DFT results

Interstitial hydrogen in zinc-blende boron nitride was studied in DD-RSH-CAM, where its distance from the H atom to its nearest neighbour, N (charge +1) equals 1.00 Å and its distance from the H atom to its nearest neighbour, B (charge -1) equals 1.17 Å.